{"formula": "SiO2 on Si(001) (model 3)", "case": "Si atom (bonded to 1 Cl at 2.07 Å and 3 Si at 2.30 to 2.37 Å; bonded to the added Cl; 0.9 Å into the Si from the interface) at a Si dangling bond (backed by three Si, a centre of the Pb family) with added Cl (charge 0; 0.2 Å into the Si from the interface) in a stack", "xc": "HSE06", "remark": "one small model of the interface", "intrinsic-atomic-orbital (IAO) charge of Si (ground state) [e]": 0.25}